Calculated properties

r2SCAN run on hexagonal LaThAg₄ (space group P6/mmm), 1/1 SL finished: K0 = 69 GPa
PET-OMat-S (machine-learned potential) run on monoclinic Pt₃PdGe₄ (space group Pm) finished: heat of formation = -0.5 eV per atom
PBE+D3(BJ) run on ZrS₂, isolated sheet finished: length of lattice vector a = 3.642 Å, average distance from each atom to its closest neighbor = 2.559 Å, geometric thickness (center to center of the outermost atoms) = 2.917 Å
rev-vdW-DF2 run on WSeTe, isolated sheet, double layer, interlayer rotation 180°, Se at the Te top site finished: theoretical electronic band gap = 0.8 eV
PBE+D3(BJ) run on InS, isolated sheet, double layer, interlayer rotation 180°, S at the In top site finished: length of lattice vector a = 3.872 Å, average distance from each atom to its closest neighbor = 2.532 Å, geometric thickness (center to center of the outermost atoms) = 13.28 Å, center-to-center interlayer distance = 8.102 Å
rSCAN run on tetragonal NiIr (space group P4/mmm), 1/1 SL finished: theoretical electronic band gap = 0.0 eV
PBE run on trigonal Cd₂AsCl (space group P3m1) finished: heat of formation = -0.4 eV per atom
GFN1-xTB (tight binding) run on CuAu-ordered GaAs₀.₅P₀.₅, 1/1 SL finished: average volume per atom = 23 Å^3/atom
PBEsol run on trigonal K₂SnGeSb₂ (space group P3m1), 2/2 SL finished: heat of formation = -0.3 eV per atom
PBEsol run on WN (space group P63/mmc) finished: density of states N(E) averaged over approximately EF ± 0.4 eV = 0.343 states/eV per atom
HSE06@PBE run on Sb₂SeTe₂, isolated sheet, bilayer, parallel stacking, Te over Te (remark: doubtful) finished: CBM depth below vacuum = 4.7 eV
SevenNet-0+D3(BJ) (machine-learned potential) run on orthorhombic KLaHf₂O₆ (space group Pmm2) finished: isotropic shear modulus μ (Hill approximation) = 81.78 GPa, VRH Young's modulus = 208.1 GPa, ω_max(Γ) of the simulation cell = 766.8 cm⁻¹, νH = 0.272, longitudinal sound velocity vl (polycrystalline) = 5.877 km s⁻¹, shear sound speed (polycrystalline) = 3.289 km s⁻¹